optB86b-vdW predicts that tetragonal Co2 Ge2 V1 (I4/mmm) has a density of states within about 0.4 eV of the Fermi level of 1.077 states/eV per atom, a spin polarisation near the Fermi level of 28.58 % and a largest spin moment on one atom of 1.584 μB.
HSE06 gives a (001)-oriented monoclinic Ge2 Si1 surface (P2/m) (9.7 Å thick hydrogen-passivated film) a theoretical smallest direct gap of 1.631 eV and a surface energy relative to the bulk and H2 molecules of 0.231 J/m².
r²SCAN-L predicts that neutral Ga on the Pt site (4-fold site) in tetragonal Ca2 Cu1 Ga4 Pt3 (P$\bar{4}$m2) (30-atom cell, μ$_i$ = μ$_i$(pure element)) (remark: doubtful: it includes the strain energy of another functional's geometry) has a defect formation energy of 1.0 eV.
PBEsol predicts that Zn substituting for Li in LiSr2SiO4F (P21/m) (1 in 4) has a substitution energy of 4.3 eV.
OFR2 predicts that trigonal C1 N1 S2 Y4 (P$\bar{3}$m1) has a density of states within about 0.4 eV of the Fermi level of 0.257 states/eV per atom.
r2SCAN gives a neutral Bi-site vacancy in tetragonal Bi1 Hf1 Zr1 (I4mm) (27-atom host supercell) a mean outward shift of the defect site's first shell of neighbours of -0.035 Å and a largest shift of a host atom of 0.152 Å.
HSE06 gives orthorhombic ordered Ba$_{0.5}$Sr$_{2.5}$Ti$_2$O$_7$ (Cmmm) a density of 5.258 g/cm³, a mean distance to the nearest neighbour of 2.110 Å, a lattice constant a of 5.538 Å, a lattice constant b of 20.41 Å, a lattice constant c of 5.538 Å and a mean distance from Sr to its 9 nearest neighbours of 2.702 Å.
PBEsol gives cubic B6 Co21 Ge2 (Fm$\bar{3}$m) a lattice constant a of 10.30 Å. In experiments on it, a = 10.499 Å (Cr23C6 type (tau)).
r2SCAN gives a neutral H-site vacancy in orthorhombic H2 K1 N1 (P2$_1$2$_1$2) (32-atom host supercell) a mean outward shift of the defect site's first shell of neighbours of 0.023 Å and a largest shift of a host atom of 0.823 Å.
LDA predicts that hexagonal Ag1 La2 Si3 (P$\bar{6}$m2) (remark: doubtful: it includes the strain energy of another functional's geometry) has an energy of formation of -0.6 eV/atom.
r²SCAN+rVV10 predicts that the (111) surface plane of cubic Ni$_2$B (dinickel boride) (Fm$\bar{3}$m) (8.3 Å slab) has a surface energy of 2.2 J/m2.
r2SCAN predicts that a Mg substitutional on In in cubic In1 Ir2 Sc1 (Fm$\bar{3}$m) (1 out of 8) has a density of states within about 0.4 eV of the Fermi level of 0.154 states/eV per atom.